First-principles data

compound & space group & system & functional & result \\
\hline
Ga8Sn & I4/mmm & - & GGA-PBEsol & volume 19.0 Å³/atom \\
Hf$_3$Zr$_2$CN$_4$ & R3m, No. 160 & neutral missing Zr atom (VZr) (site 1 of 2), 30-atom cell & HSE & density of states within about 0.4 eV of the Fermi level 0.201 states/eV per atom \\
Ca-Ir-Ni compound CaIrNi & C2/m, No. 12 & neutral missing Ni atom (VNi), 36-atom cell, from the pure elements & r²SCAN & formation energy 1.36 eV \\
Co-Ni-Cu compound Co$_6$Ni$_3$Cu & Amm2, No. 38 & - & HSE & magnetic moment 1.43 μB/atom \\